Ta3Nb2C5 (C2/m), -2.4% biaxial strain in the (010) plane; PBEsol; computed VBM–CBM gap 0.00 eV
SnSi7 (P3m1, trigonal); GFN1-xTB (tight binding) (remark: doubtful: so small a gap may close between the k-points); computed VBM–CBM gap 0.05 eV
cubic ZrBaO3 (Pm-3m, cubic); TASK; computed VBM–CBM gap 4.44 eV [observed: band gap = 5.3 eV (cubic perovskite)]
Ag6AsPS6 (R3, rhombohedral), +2.4% uniaxial strain parallel to [0001]; PBE; computed VBM–CBM gap 1.11 eV
ZrHfO4 (Cmmm, orthorhombic); GW (G₀W₀@PBE); computed VBM–CBM gap 5.21 eV
TiMg2GeO6 (R3, rhombohedral), (0001) biaxial strain, ε_∥ = -3%, ε_⊥ = 0; HSE06; computed VBM–CBM gap 5.35 eV
ZnHgS2 (P3m1, trigonal); PBE0@PBE; computed VBM–CBM gap 1.91 eV
Hf3S4Se2 (Cm), +1% biaxial strain in the (010) plane; HSE06@PBE; computed VBM–CBM gap 1.49 eV
YMnAl (P4/nmm), on the lattice of YMnSi; PBEsol; computed VBM–CBM gap 0.00 eV
Mo4HfCN4 (Imm2, orthorhombic); optB88-vdW; computed VBM–CBM gap 0.00 eV
NaCl-type BaTe, +2.4% [001] uniaxial strain, lateral dimensions fixed; GW (G₀W₀@PBE); computed VBM–CBM gap 2.69 eV
Pd3CoGeSi3 (Pm, monoclinic), at p = 8 GPa; r2SCAN; computed VBM–CBM gap 0.00 eV